* (V_O + 2H) defect near the interface of Al₂O₃ with the GaN(0001) substrate, a-Al₂O₃/GaN(0001) Ga-face, interface 1, 1.1 Å into the a-Al₂O₃: HISS (remark: one site in one model; a metastable level in HSE06; the same calculation in HSE06 missed its lab check) transition level above valence band of GaN (+2/+1) 3.80 eV, transition level above valence band of GaN (+1/0) 1.68 eV
* Si on Ga's site with added H near the interface of Si3N4 on the polar faces of GaN, 5.9 Å into the GaN from interface 1, the Ga face, (0001), of GaN against Si3N4: r2SCAN (remark: one site in one model; the passivant doesn't stay bonded at the defect; the same calculation in HSE06 missed its lab check) transition level above valence band of GaN (+2/0) 1.84 eV
* V_N–F complex near the SiO₂/polar GaN interface, at a depth of 3.9 Å in GaN, measured from interface 1 between its Ga face (0001) and SiO₂: TASK (remark: one site in one model; a metastable level in HSE06; the same calculation in HSE06 missed its lab check) transition level above valence band of GaN (+2/+1) 2.46 eV, transition level above valence band of GaN (+1/0) 2.00 eV
* interstitial H atom near the interface of HfO₂ with GaN(0001), in GaN, 2.5 Å from the Ga-face GaN(0001)/HfO₂ interface (no. 1), bonded to 1 N for q = +1 and 3 Ga for q = -1: HISS (remark: one site in one model; the same calculation in HSE06 missed its lab check) transition level above valence band of GaN (+1/-1) 3.34 eV
* Ga vacancy near the Al₂SiO₅/GaN(0001) interface, GaN (0001) Ga-face against Al₂SiO₅, interface 1, 3.5 Å into GaN, site bonded to 4 N: r2SCAN (remark: one site in one model; a metastable level in HSE06; the same calculation in HSE06 missed its lab check) transition level above valence band of GaN (0/-1) 1.04 eV, transition level above valence band of GaN (-1/-2) 1.40 eV